DFT results

triclinic ordered WS₀.₂₅Te₁.₇₅ (space group P1), Mo-on-W substitution (Mo(W)) (site 1 of 4), site fraction 1/8 by DD-PBE0 → calculated largest gap near E_F 0.868 eV, calculated energy gap between occupied and unoccupied states 0.868 eV
triclinic MgCd₃Hg₃S₇ (space group P1), Cu-on-Cd substitution (Cu(Cd)) (site 1 of 3), site fraction 1/6 by r2SCAN → substitution energy E_sub 1.69 eV